{"formula": "L21 Ir2MnSi", "xc": "PBEsol+SOC", "average DOS within approximately ±0.2 eV of the Fermi level [states/eV per atom]": 0.614, "largest local magnetic moment (spin contribution) [Bohr magnetons]": 3.569, "maximum magnitude of the site-projected orbital moment [Bohr magnetons]": 0.057, "mean magnitude of the group velocity on the Fermi surface [10⁵ m/s]": 2.365}